Computed values

crystal  symmetry  theory  remark  result
V₂AlSe₄  P2₁/m  r2SCAN+rVV10  -  E_compound − E_competing phases 29 meV per atom; Fermi-level density of states 0.28 per eV per atom
Zn₇Hg₇GdLiSe₈S₈  Cm  r2SCAN+rVV10  -  E_compound − E_competing phases 105 meV per atom; cohesive energy 2.84 eV atom⁻¹
Au₂CuTi₂  I4/mmm  r2SCAN meta-GGA  with spin-orbit coupling  E_compound − E_competing phases 54 meV per atom
TiSi₂O₆  C2/c  HSE06 hybrid DFT  -  E_compound − E_competing phases 39 meV per atom
NbZr₆GdO₁₆  P1  r2SCAN meta-GGA  -  E_compound − E_competing phases 34 meV per atom; cohesive energy 7.38 eV atom⁻¹
TaNd₃N₄  C2/c  r2SCAN meta-GGA  -  E_compound − E_competing phases 48 meV per atom; Fermi-level density of states 0.22 per eV per atom
IrRh₃Bi₄SrBa₇O₂₀  P1  r2SCAN+rVV10  -  E_compound − E_competing phases 58 meV per atom
Zn5BeGa2Al10O24  C2  r2SCAN meta-GGA  -  E_compound − E_competing phases 22 meV per atom
ZnMg₂O₃  P3̄m1  r2SCAN+rVV10  -  E_compound − E_competing phases 26 meV per atom
Sr₃BO₃P  P6₃/mmc  r2SCAN meta-GGA  -  E_compound − E_competing phases -44 meV per atom
Nb₂TaO₆  P4₂/mnm  r2SCAN meta-GGA  -  E_compound − E_competing phases 37 meV per atom; Fermi-level density of states 0.24 per eV per atom
Au₁₁PdZr₃₃C₃₀  P3  r2SCAN meta-GGA  -  E_compound − E_competing phases 45 meV per atom; Fermi-level density of states 0.38 per eV per atom